DFT results

With transition-state theory on RPBE with r2SCAN+rVV10's prefactor, we obtain for a single Ru adatom on clean TiN(100) (remark: the same calculation in r2SCAN+rVV10 missed its lab check on barriers; the program warned about an electronic state) a rate constant k_hop(25 °C) per path, easiest direction of 440000 s⁻¹, a rate constant k_hop(100 °C) per path, easiest direction of 9.2e+06 s⁻¹, a rate constant k_hop(250 °C) per path, easiest direction of 3e+08 s⁻¹ and a rate constant k_hop(400 °C) per path, easiest direction of 2.1e+09 s⁻¹.

With transition-state theory on RPBE with r2SCAN+rVV10's prefactor, we obtain for a single O atom adsorbed on Cu(111) (remark: the same calculation in r2SCAN+rVV10 missed its lab check on barriers) a rate constant k_hop(25 °C) per path, easiest direction of 4.7e+06 s⁻¹, a rate constant k_hop(100 °C) per path, easiest direction of 8.6e+07 s⁻¹, a rate constant k_hop(250 °C) per path, easiest direction of 2.3e+09 s⁻¹ and a rate constant k_hop(400 °C) per path, easiest direction of 1.5e+10 s⁻¹.